formula; method; remark; result
interface of Al₀.₆₈₇₅Ga₀.₃₁₂₅N with Al₀.₁₂₅Ga₀.₈₇₅N grown on AlN(0001); HSE06 + spin-orbit coupling; -; "conduction-band offset (Al₀.₁₂₅Ga₀.₈₇₅N minus Al₀.₆₈₇₅Ga₀.₃₁₂₅N) -0.719 eV; theoretical band gap Eg of Al₀.₆₈₇₅Ga₀.₃₁₂₅N 4.797 eV; theoretical band gap Eg of Al₀.₁₂₅Ga₀.₈₇₅N 3.584 eV"
MgSiN₂(100) with a Pd(001) overlayer; r2SCAN+rVV10; this method failed its lab check; "interfacial work of separation 2.35 J m⁻²; work of adhesion (capped at twice the metal surface energy) 2.35 J m⁻²; Young–Dupré contact angle 83 °"
amorphous Ga0.8Si0.2O1.6 on GaN; r²SCAN; a learned potential made the glass; "mass density of the insulator 4.233 g/cm3; ε_inf (insulator) 2.976"
interface of Hg₀.₅Cd₀.₅Te with Cd₀.₁₂₅Mg₀.₈₇₅Te grown on Cd₀.₂₅Mg₀.₇₅Te(110); HSE06 + spin-orbit coupling; -; "conduction-band offset (Cd₀.₁₂₅Mg₀.₈₇₅Te minus Hg₀.₅Cd₀.₅Te) 1.376 eV; valence-band offset (Hg₀.₅Cd₀.₅Te minus Cd₀.₁₂₅Mg₀.₈₇₅Te) 0.884 eV; theoretical band gap Eg of Hg₀.₅Cd₀.₅Te 0.429 eV; theoretical band gap Eg of Cd₀.₁₂₅Mg₀.₈₇₅Te 2.689 eV"
Zr₀.₆Si₀.₄O₁.₇₁N₀.₁₉ on GaN; r²SCAN; a learned potential made the glass; "mass density of the insulator 3.962 g/cm3; ε_inf (insulator) 3.604"
orthorhombic CaSc₂O₄(001) covered by NaTl-type LiGa(100); r2SCAN+rVV10; this method failed a lab check: work of separation; interfacial work of separation 1.10 J m⁻²
crystalline Pt–HfO₂ interface; r²SCAN; "a learned potential made the glass; this method failed its lab check"; effective gate work function φm,eff 5.347 eV
NiSb on AlSb(001); r²SCAN; -; interface energy 0.72 J m⁻²
amorphous-SiO₂/mostly crystalline HfO₂ interface with an oxide layer of Sn and La in a 75:25 ratio; r²SCAN; a learned potential made the glass; "shift in threshold voltage -0.218 V; thickness increment Δt 2.830 Å; ΔE per cation vs. crystalline oxide 0.411 eV"
interface of In₀.₂₅Ga₀.₇₅N with GaN grown on GaN(0001); HSE06 + spin-orbit coupling; -; "conduction-band offset (GaN minus In₀.₂₅Ga₀.₇₅N) 0.656 eV; theoretical band gap Eg of In₀.₂₅Ga₀.₇₅N 2.295 eV; theoretical band gap Eg of GaN 3.223 eV"
orthorhombic Sb₂Se₃(100) covered by cubic CdSe(100); r2SCAN+rVV10; -; "interfacial work of separation 0.27 J m⁻²; shortest interfacial contact distance 2.87 Å; interface dipole potential 0.48 eV"
V₃Si on AlP(001); r²SCAN; -; interface energy 0.61 J m⁻²